Simulation summary

| crystal | space group | system | observed | theory | result |
|---|---|---|---|---|---|
| Li3Pt2In3 | P-4m2 | wavelength: 633, thickness: 10 | - | r²SCAN | b* value 24; CIE 1976 a,b chroma 27; α_sol (flat surface) 26 %; visible light transmittance of a film 10 nm thick 57 %; energy width of the hyperbolic regime 0.00 eV; polarization-dependent reflectance difference (633 nm) 6 points |
| Sc2SiBSe (11-24) | P-6m2, #187 | - | - | r²SCAN | γ_surf 1.12 J/m² |
| GaN | Pm-3n, #223 | - | GaN (wurtzite, P63mc): band gap = 3.44 eV (300 K) | HSE | calculated minimum vertical gap between the valence and conduction bands 2.80 eV |
| ZrCu6Ga6 | Immm, #71 | - | - | r2SCAN, from the Fermi surface | average Drude plasma frequency 5.00 eV |
| PbCdTe2 (102) | I-42d, #122 | - | - | r²SCAN | γ_surf 0.14 J/m² |
| Ni5Be4Si2 | P-3m1 | - | - | r²SCAN | formation energy -0.46 eV per atom |
| Cs2RbO | P-3m1, #164 | - | - | r2SCAN+rVV10 | formation energy -0.80 eV per atom |
| YTiOsO6 | P312, #149 | - | - | HSE | formation energy -2.51 eV per atom |